Calculated properties

zircon-type ZrSiO<sub>4</sub>, N<sub>O</sub> center, total spin moment of 1 μB in the +2 charge state and 0 μB in the +1 charge state, with a metastable structure in the +1 charge state | DD-r2SCAN (remark: one charge is never the lowest (negative U); the same atoms are lower as another defect) | (2+/+) CTL above the VBM 2.22 eV | (2+/+) CTL below the CBM 5.46 eV
HfZrO<sub>4</sub> in Pc, no. 7, Sc<sub>Hf</sub>–V<sub>O</sub>, O site, 2 Hf + 2 Zr neighbours at a mean 2.19 Å, net moment 0 μB at charge -1 and 1 μB at charge -2 | HSE06 (remark: the pair isn't bound at some charges) | (−/2−) CTL above the VBM 5.33 eV | (−/2−) CTL below the CBM 0.29 eV
ferroelectric LiTaO3 in R3c, Pt on Li's site | G0W0 from r2SCAN + r2SCAN relaxation energies (remark: spin-orbit coupling matters here, and is left out; less sure for a partly filled d or f shell; an unsure finite-size correction; the carriers may be the host's own; a charge may not be stable; the host's gap is unsure; not converged with the cell's size; not checked against measurements) | (4+/3+) CTL above the VBM 0.56 eV
Ga<sub>7</sub>AlAs<sub>8</sub> in F-43m, no. 216, Ge<sub>Ga</sub> center, ordered-alloy cell, site 4a, As coordination number 4, mean interatomic distance to these As atoms 2.46 Å | HSE06 + a hydrogenic model with r2SCAN's band mass (remark: spin-orbit coupling matters here, and is left out; this method missed its lab check) | (+/0) CTL above the VBM 1.48 eV | (+/0) CTL below the CBM 0.00 eV
luzonite Ga3AlAs4 in P-43m, Hf on Ga's site, an ordered alloy | DD-RSH-CAM (remark: spin-orbit coupling matters here, and is left out; less sure for a partly filled d or f shell; this method missed its lab check) | (+/0) CTL above the VBM 1.40 eV | (+/0) CTL below the CBM 0.49 eV
Si on Se's site in free-standing monolayer 1T-ZrSe2 | r2SCAN+rVV10 (remark: depends on the cell's size; such values missed their lab check) | (+/0) CTL above the VBM 0.70 eV | (+/0) CTL below the CBM 0.15 eV | (+1/0) charge transition level relative to the vacuum level -5.29 eV
cubic Sc<sub>2</sub>O<sub>3</sub> in Ia-3, no. 206, Co<sub>Sc</sub> center, Wyckoff 8a site, 6-fold coordinated by O, mean neighbour distance 2.12 Å | r2SCAN with HSE06 band edges (remark: less sure for a partly filled d or f shell; the host's gap may be too narrow; this method missed its lab check) | (−/2−) CTL above the VBM 4.92 eV | (−/2−) CTL below the CBM 0.77 eV
monoclinic HfO2 in P21/c, S on O's site next to Sn on Hf's site, in its lowest form at each charge | DD-r2SCAN (remark: its two charges lie on unlike sites or axes; not checked against measurements) | (2+/0) CTL above the VBM 2.18 eV | pressure coefficient of ε(+2/0) − E<sub>V</sub> 7 meV/GPa | rate of change with pressure of E<sub>C</sub> − E<sub>T</sub> for the (+2/0) level 1 meV/GPa
monoclinic As<sub>2</sub>Se<sub>3</sub>, Ba<sub>As</sub> center, occupying 4e with 3 Se neighbours at an average 2.42 Å | HSE06 (remark: not checked against measurements) | (+/−) CTL above the VBM 0.96 eV | (+/−) CTL below the CBM 1.08 eV
AlN, B<sub>Al</sub>–V<sub>N</sub>, total spin moment of 1 μB in the -2 charge state and 0 μB in the -3 charge state, with a metastable structure in the -2 charge state | HISS (remark: it has rearranged away from the named sites; one charge is never the lowest (negative U); the same atoms are lower as another defect; this method missed its lab check) | (2−/3−) CTL above the VBM 5.54 eV | (2−/3−) CTL below the CBM 1.07 eV
Si<sub>2</sub>CN<sub>4</sub> in Aea2, no. 41, Sb<sub>C</sub> center | DD-RSH-CAM (remark: the carriers may be the host's own; a charge may not be stable; this method missed its lab check) | (+/0) CTL above the VBM 1.58 eV | (+/0) CTL below the CBM 5.88 eV | (−/3−) CTL above the VBM 6.04 eV | (−/3−) CTL below the CBM 1.42 eV
InAl7N8 in Cm, Pd on In's site, an ordered alloy | G0W0 from r2SCAN + r2SCAN relaxation energies (remark: less sure for a partly filled d or f shell; a charge may not be stable; an unsure finite-size correction; the host's gap may be too narrow; not converged with the cell's size; not checked against measurements) | (2−/3−) CTL above the VBM 4.58 eV
α-quartz GeO<sub>2</sub> in P3<sub>1</sub>21, no. 152, Pd<sub>i</sub> center | r2SCAN with HSE06 band edges (remark: a lower state may be missing; less sure for a partly filled d or f shell; a charge may not be stable; the host's gap may be too narrow) | (0/−) CTL above the VBM 5.04 eV | (0/−) CTL below the CBM 0.45 eV | (−/2−) CTL above the VBM 5.24 eV | (−/2−) CTL below the CBM 0.24 eV
InAlP<sub>2</sub> in P-4m2, no. 115, Rh<sub>Al</sub> center | G0W0 from r2SCAN + r2SCAN relaxation energies (remark: less sure for a partly filled d or f shell; a charge may not be stable; a lower state may be missing; not converged with the cell's size; not checked against measurements) | (2+/+) CTL above the VBM 0.15 eV
corundum (Al<sub>2</sub>O<sub>3</sub>), F<sub>O</sub>–Zr<sub>Al</sub>, lowest-energy structure taken separately for each charge | r2SCAN (remark: the spin is unsure; not checked against measurements) | (0/−) CTL above the VBM 5.82 eV | pressure coefficient of ε(0/-1) − E<sub>V</sub> -5 meV/GPa | rate of change with pressure of E<sub>C</sub> − E<sub>T</sub> for the (0/-1) level 55 meV/GPa
one Cd interstitial in porous carbon-doped oxide (SiCOH) with a methyl-to-Si ratio of 2/3, most stable site in each amorphous cell, cell-averaged | DD-PBE0 on r2SCAN geometries (remark: not checked against measurements; the glass is a bond-switching model) | (2+/+) CTL above the VBM 4.31 eV | (+/0) CTL above the VBM 4.80 eV
single Y interstitial in a-C:H with 36% H content, most stable site in each amorphous cell, cell-averaged | PBEsol on r2SCAN geometries (remark: not checked against measurements; the glass is a bond-switching model; charge or spin leaves the guest in some cells; inside a band) | (2+/+) CTL above the VBM -0.70 eV
Al2SbAs in P-4m2, Cd on Al's site, an ordered alloy | DD-RSH-CAM (remark: spin-orbit coupling matters here, and is left out; not converged with the cell's size; may be too deep; a less sure level; this method missed its lab check) | (0/−) CTL above the VBM 0.47 eV | (0/−) CTL below the CBM 0.96 eV
GaAs, Re<sub>Ga</sub> center, lowest-energy structure taken separately for each charge | DD-r2SCAN | (+/0) CTL above the VBM 0.30 eV | pressure coefficient of ε(+1/0) − E<sub>V</sub> -15 meV/GPa | rate of change with pressure of E<sub>C</sub> − E<sub>T</sub> for the (+1/0) level 129 meV/GPa
single interstitial Au atom in a-HfSiO<sub>4</sub>, most stable site in each amorphous cell, cell-averaged | DD-PBE0 on r2SCAN geometries (remark: not checked against measurements; a learned potential made the glass) | (3+/2+) CTL above the VBM 1.62 eV | (2+/+) CTL above the VBM 2.04 eV | (+/−) CTL above the VBM 4.48 eV
B-Nb<sub>2</sub>O<sub>5</sub> in C2/c, no. 15, Sr<sub>Nb</sub> center | r2SCAN with HSE06 band edges (remark: a charge may not be stable; the host's gap is unsure; the carriers probably lie mostly on the host's atoms) | (+/0) CTL above the VBM 1.56 eV | (+/0) CTL below the CBM 2.50 eV | (0/−) CTL above the VBM 1.70 eV | (0/−) CTL below the CBM 2.36 eV
ferroelectric LiNbO3 in R3c, Rh on Nb's site | HSE06 (remark: less sure for a partly filled d or f shell; the host's gap is unsure) | (+/0) CTL above the VBM 1.65 eV | (+/0) CTL below the CBM 3.48 eV | (0/−) CTL above the VBM 1.99 eV | (0/−) CTL below the CBM 3.14 eV | (−/2−) CTL above the VBM 2.34 eV | (−/2−) CTL below the CBM 2.79 eV
HfSiO<sub>4</sub> in I4<sub>1</sub>/amd, no. 141, N<sub>O</sub>–P<sub>Si</sub>, lowest-energy structure taken separately for each charge | DD-r2SCAN (remark: not checked against measurements) | (+/0) CTL above the VBM 2.53 eV | pressure coefficient of ε(+1/0) − E<sub>V</sub> -6 meV/GPa | rate of change with pressure of E<sub>C</sub> − E<sub>T</sub> for the (+1/0) level 31 meV/GPa
CdI2-type HfS<sub>2</sub>, Ru<sub>i</sub> center | DD-RSH-CAM (remark: a lower state may be missing; less sure for a partly filled d or f shell; a charge may not be stable; this method missed its lab check) | (0/−) CTL above the VBM 2.03 eV | (0/−) CTL below the CBM 0.03 eV
wurtzite BeO in P6<sub>3</sub>mc, no. 186, Sc<sub>Be</sub> center | DD-RSH-CAM (remark: less sure for a partly filled d or f shell; the host's gap may be too wide; this method missed its lab check) | (+/0) CTL above the VBM 8.25 eV | (+/0) CTL below the CBM 3.42 eV | (0/2−) CTL above the VBM 10.10 eV | (0/2−) CTL below the CBM 1.56 eV | (2−/3−) CTL above the VBM 10.33 eV | (2−/3−) CTL below the CBM 1.34 eV
single interstitial Ag atom in a-Al<sub>3</sub>O<sub>3</sub>N, most stable site in each amorphous cell, cell-averaged | DD-PBE0 on r2SCAN geometries (remark: not checked against measurements; a learned potential made the glass) | (+/−) CTL above the VBM 4.34 eV
monoclinic ZrO2 in P21/c, Ca on Zr's site next to Nb on Zr's site, in its lowest form at each charge | HSE06 (remark: its two charges lie on unlike sites or axes; not checked against measurements) | (−/2−) CTL above the VBM 4.26 eV | pressure coefficient of ε(-1/-2) − E<sub>V</sub> 11 meV/GPa | rate of change with pressure of E<sub>C</sub> − E<sub>T</sub> for the (-1/-2) level -15 meV/GPa
single interstitial Mo atom in a-TiSi<sub>2</sub>O<sub>6</sub>, most stable site in each amorphous cell, cell-averaged | DD-PBE0 on r2SCAN geometries (remark: not checked against measurements; a learned potential made the glass; charge or spin leaves the guest in some cells; an electronic state is unsure; this method may prefer other sites) | (+/0) CTL above the VBM 4.96 eV
Si, S<sub>Si</sub>–O<sub>i</sub>, total spin moment of 1 μB in the +1 charge state and 0 μB in the 0 charge state, with a metastable structure in the 0 charge state | HISS (remark: this method missed its lab check) | (+/0) CTL above the VBM 1.36 eV | (+/0) CTL below the CBM 0.07 eV
MgAl<sub>2</sub>O<sub>4</sub> spinel in Fd-3m, no. 227, Ti<sub>i</sub> center | G0W0 from r2SCAN + r2SCAN relaxation energies (remark: a lower state may be missing; less sure for a partly filled d or f shell; an unsure finite-size correction; the host's gap may be too narrow; not converged with the cell's size; not checked against measurements) | (4+/3+) CTL above the VBM 3.07 eV
wurtzite GaN in P63mc, Fe on Ga's site next to a vacancy of Ga, net spin 5 μB at charge -1 and 6 μB at charge -2 | DD-r2SCAN (remark: may be a broken-symmetry spin state; the spin is unsure) | (−/2−) CTL above the VBM 2.07 eV | (−/2−) CTL below the CBM 1.62 eV
PbZrO<sub>3</sub> in Pbam, no. 55, W<sub>Pb</sub> center, 4h Wyckoff site, 8 O neighbours, mean distance 2.73 Å | r2SCAN with HSE06 band edges (remark: spin-orbit coupling matters here, and is left out; less sure for a partly filled d or f shell; the host's gap is unsure) | (4+/2+) CTL above the VBM 2.41 eV | (4+/2+) CTL below the CBM 1.44 eV | (−/2−) CTL above the VBM 3.22 eV | (−/2−) CTL below the CBM 0.63 eV | (2−/4−) CTL above the VBM 3.36 eV | (2−/4−) CTL below the CBM 0.50 eV